Computed values

PBEsol predicts that Ni6CoPt in P-6m2 has a Ni3Pt–Ni3Co mixing energy (P63/mmc endmembers as reference) of 14.4 meV atom⁻¹, a Poisson's ratio (Voigt–Reuss–Hill average) of 0.337, a longitudinal sound velocity v_l (polycrystalline) of 5.562 km s⁻¹, a polycrystalline transverse sound velocity of 2.755 km s⁻¹ and a θ_D from the mean sound velocity of 412.7 K.